First-principles data

With mBEEF, we obtain for the (10-10) facet of MoNi5 (P-62m) (d_slab = 15.1 Å) (remark: doubtful: it includes the strain energy of another functional's geometry) a surface energy σ of 2.43 J m⁻².
Calculations on the (100) facet of LaAuZn2Si (Imm2) (d_slab = 12.7 Å) with r2SCAN meta-GGA yield a surface energy σ of 1.25 J m⁻².